Simulation summary

Calculations on zinc-blende beryllium sulfide (space group F-43m, cubic) with PBEsol yield a static relative permittivity of 7.3.

With PBEsol, we obtain for Sn2CO2 (space group I-4m2, tetragonal) (under 6 GPa) a volume per atom of 13.5 Å³/atom.

With PBEsol, we obtain for an ultrathin sheet of lead selenide an ionization energy of 4.40 eV.

With PET-OMat-S (machine-learned potential), we obtain for Ga4As3Sb (space group Cm) (+1.5% biaxial strain in the (001) plane) a volume per atom of 25.8 Å³/atom.